Simulation summary

When the neutral V_{In} defect (8-fold site) in Y3In4 (space group No. 148) (cell size N_atoms = 28) is calculated with r²SCAN+SOC, the density of states within about 0.4 eV of the Fermi level is 0.636 states/eV per atom. We ran r²SCAN on ordered LaRuSn0.25Ge0.25Si0.5 (space group No. 107) and found that its formation energy is -0.7 eV/atom.